DFT results

Compound & Symmetry & Case & Theory & Remark & E$_{f}$ [eV] \\
\hline
Mg$_{3}$Ag$_{12}$Al & P4/mmm, tetragonal & neutral $\mathrm{Mg_{Ag}}$ center (site 4 of 5), 32-atom simulation cell, with respect to the elemental phases & r2SCAN & - & -0.1 \\
Fe$_{3}$RhSb$_{8}$ & P2/m, monoclinic & neutral $\mathrm{V_{Fe}}$ center (site 1 of 2), 24-atom simulation cell, with respect to the elemental phases & r2SCAN & doubtful: it includes the strain energy of another functional's geometry & 0.8 \\
Hf$_{3}$MnN & Cmcm, orthorhombic & neutral $\mathrm{V_{Hf}}$ center (site 1 of 2), 30-atom simulation cell, with respect to the elemental phases & HSE06 & doubtful: it includes the strain energy of another functional's geometry & -3.1 \\
MgCu$_{2}$SiS$_{2}$Se$_{2}$ & C2, monoclinic & neutral $\mathrm{Si_{Mg}}$ center, 32-atom simulation cell, with respect to the elemental phases & vdW-DF-C09 & doubtful: it includes the strain energy of another functional's geometry & 3.5 \\
Mg$_{2}$ZrO$_{4}$ & Fd$\bar{3}$m, cubic & neutral $\mathrm{V_{O}}$ center, 28-atom simulation cell, with respect to the elemental phases & PBEsol & - & 6.5 \\
MgScNO & P4/mmm, tetragonal & neutral $\mathrm{V_{O}}$ center, 32-atom simulation cell, with respect to the elemental phases & r2SCAN+rVV10 & doubtful: it includes the strain energy of another functional's geometry & 7.2 \\
ordered Hf$_{0.8}$Zr$_{0.2}$Se$_{1.6}$Te$_{0.4}$ & P3m1, trigonal & neutral $\mathrm{V_{Hf}}$ center (site 2 of 4), 45-atom simulation cell, with respect to the elemental phases & rVV10 & - & 4.2 \\
V$_{7}$Zn & R$\bar{3}$m, rhombohedral & neutral $\mathrm{v_{V}}$ center (next to 13 V and 1 Zn), Zn-rich environment, 32 atoms per supercell & PET-MAD-S 1.6 (machine-learned potential) & - & 2.8 \\